First-principles data

Ti at the Σ3 (111)[1-10] symmetric tilt grain boundary in bcc Mo, most stable site, one solute atom per 0.69 nm²
functional: DFT (r2SCAN)
nearest Mo neighbor distance of the Ti solute: 2.69 Å
Bader partial charge of the Ti impurity atom: 1.22 e
atomic volume of the Ti solute (Voronoi): 17.5 Å3